Task: estimate the band alignment (HSE06, as a correction to r²SCAN+rVV10) result for the (001) face of thallium cadmium triiodide (TlCdI3) [Pnma].
Answer: HSE06 min(CBO, VBO) vs. InP 0.65 eV, HSE06 valence band offset (hole barrier) from InP at the most stable surface 0.65 eV and HSE06 CBO vs. InP at the lowest-energy facet 0.76 eV

Q: What does band alignment (HSE06, as a correction to r²SCAN+rVV10) give for the (001) surface of Sr3Sc2O6 [I4/mmm] (remark: about 0.5 eV more on a face of like energy)?
A: The HSE06 min(CBO, VBO) vs. InP is -0.16 eV and the HSE06 valence band offset (hole barrier) from InP at the most stable surface is -0.16 eV.

Q: What does band alignment (HSE06, as a correction to r²SCAN+rVV10) give for the (0001) face of CaBi2Se4 [R-3m]?
A: The HSE06 min(CBO, VBO) vs. InP is -0.55 eV, the HSE06 valence band offset (hole barrier) from InP at the most stable surface is 0.30 eV and the HSE06 CBO vs. InP at the lowest-energy facet is -0.55 eV.

Q: What does band alignment (HSE06, as a correction to r²SCAN+rVV10) give for the (010) face of CuMnGaS3 [Cm]?
A: The HSE06 min(CBO, VBO) vs. InP is 0.28 eV, the HSE06 valence band offset (hole barrier) from InP at the most stable surface is 0.28 eV and the HSE06 CBO vs. InP at the lowest-energy facet is 0.39 eV.

Q: What does band alignment (HSE06, as a correction to r²SCAN+rVV10) give for the (100) face of cadmium indium sulfide (CdIn2S4) [Fd-3m] (remark: about 0.3 eV less on a face of like energy)?
A: The HSE06 min(CBO, VBO) vs. InP is -0.30 eV and the HSE06 CBO vs. InP at the lowest-energy facet is -0.30 eV.

Task: estimate the band alignment (HSE06, as a correction to r²SCAN+rVV10) result for the (101) surface of CoC2N4H2 [Pnnm] (remark: the crystal distorts in a learned potential).
Answer: HSE06 min(CBO, VBO) vs. InP 0.34 eV, HSE06 valence band offset (hole barrier) from InP at the most stable surface 0.34 eV and HSE06 CBO vs. InP at the lowest-energy facet 1.49 eV